DFT results

When Ba₈HSb₅ (I4̄, no. 82) is calculated with r²SCAN+rVV10, the computed band gap is 1.33 eV. When FeMg₂O₈Ta₂ (C2/c, no. 15) is calculated with HSE06, the computed band gap is 3.18 eV.